Computed values

Task: estimate the r2SCAN result for an In atom (bonded to 5 O; 3.03 Å from the defect) at an O vacancy holding one H (charge -1; as H on metal; the missing O was bonded to 2 In and 1 Ga; nearest metals Ga at 2.1 Å, Ga at 2.3 Å, In at 2.6 Å, In at 2.8 Å and In at 3.5 Å) in InGaZnO4 with an amorphous structure (remark: such values missed their lab check, which had only other elements; a learned potential made the glass; it may ionize in a larger cell; metals trap two of the electrons, and in HSE06 such forms are almost never as stable as charge +1).
Answer: C_Q(¹¹⁵In) 100 MHz and EFG tensor asymmetry 0.49

Q: What does r2SCAN with semicore states give for a Zn atom (bonded to 5 O at 1.93 to 2.48 Å) in In-Ga-Zn oxide (amorphous, 4:2:3 metal atomic ratio) (pristine, quenched model 5) (remark: such values missed their lab check; a learned potential made the glass)?
A: The C_Q (e²qQ/h) of ⁶⁷Zn is -19.4 MHz.

Task: estimate the r2SCAN-D4//ωB97X-D3(BJ) result for the electron-induced cleavage of a free MnH(CO)4 molecule into neutral MnH(CO)3, the CO⁺ fragment ion and 2 outgoing electrons (remark: not checked against measurements; the double hybrid and the other functionals disagree; a ground state's spin is unsure).
Answer: 0 K thermochemical threshold energy 15.75 eV

Task: estimate the rev-vdW-DF2//r2SCAN+rVV10 result for the etch step *Ru + *OH + HF(g) → *Ru-F + H2O(g) (HF turning OH into H2O; once the site has reacted with 1 HF) on Ru(0001), with a quarter layer of O in hcp hollows (2×2) (1.01 nm² surface cell) (remark: not checked against measurements; a better way to the gas may need less).
Answer: desorption energy (E_des) of the gas-phase product 1.37 eV

Task: estimate the HSE06 result for a HfSiO4/Si(001) heterojunction (interface 1, the upper (001) face of Si against HfSiO4) (remark: one small model of the interface; this method missed its lab check).
Answer: valence band edge of Si relative to that of amorphous HfSiO4 2.76 eV and conduction band offset, E_C(a-HfSiO4) − E_C(Si) 2.02 eV

Q: What does HSE06 (partly with r2SCAN force constants) + T-matrix and Boltzmann transport give for Fe on Si's site in β-Si3N4 in P63/m (charge -2, 4 unpaired electrons, no free-carrier scattering, 1e20 defects/cm³) (remark: the same calculation in r2SCAN missed its lab check on dopants that give free carriers; leaves out scattering by the defect's spin or reorientation; this method makes the pure crystal's conductivity far too high)?
A: The avg. phonon-defect scattering rate (ΔM only, f = 2 THz) is 0.14 ns⁻¹, the avg. phonon-defect scattering rate (ΔM only, f = 3 THz) is 1.0 ns⁻¹, the avg. phonon-defect scattering rate (ΔM only, f = 4 THz) is 2.9 ns⁻¹, the avg. phonon-defect scattering rate (ΔM only, f = 6 THz) is 29 ns⁻¹, the avg. phonon-defect scattering rate (ΔM only, f = 8 THz) is 45 ns⁻¹ and the avg. phonon-defect scattering rate (ΔM only, f = 12 THz) is 34 ns⁻¹.

Q: What does CCSD(T)//ωB97X-D3(BJ) give for the gas-phase ion-pair formation e⁻ + SiF3(OMe) → SiF2(OMe)⁺ + F⁻ + e⁻ (remark: not checked against measurements)?
A: The 0 K thermochemical threshold energy is 11.59 eV.

Q: What does optB88-vdW//rev-vdW-DF2 give for the reaction CH4* → CH3* + H* on Ir(111) precovered with 5.8 CH3C per nm² (1.03 nm² cell) (remark: the same calculation in rev-vdW-DF2 missed its lab check on clean surfaces' barriers)?
A: The E_a from the adsorbed reactant is 1.10 eV, the E_TS − E(separately adsorbed products) is 0.84 eV, the apparent activation barrier, referenced to the gas-phase reactant is 0.80 eV and the coverage-induced shift of the transition-state energy from its clean-surface value, both relative to the gas phase is 0.29 eV.